Within HSE06 hybrid DFT, SrTeO3 (P21/c) is found to have a magnetic moment of 0.00 μB per atom.